Simulation summary

r2SCAN+rVV10 run on Zr3S3Se2Te (P3m1) finished: lowest zone-center optical phonon frequency (negative if imaginary) = 21.68 cm^-1